{"formula": "CrF6Li2Tl", "sg": "C2/c", "xc": "r2SCAN+U", "mean local plus induced spin moment per Cr atom [μ_B]": 3}
{"formula": "BiIrMgO6", "sg": "P-31c", "xc": "DFT-r2SCAN", "mean local plus induced spin moment per Ir atom [μ_B]": 2}
{"formula": "Al4EuIrSi2", "sg": "P4/mmm", "xc": "r2SCAN+U", "mean local plus induced spin moment per Eu atom [μ_B]": 6.97}
{"formula": "CoO8P2W", "sg": "P21/m", "xc": "r2SCAN+U", "mean local plus induced spin moment per Co atom [μ_B]": 3, "mean local plus induced spin moment per W atom [μ_B]": 2}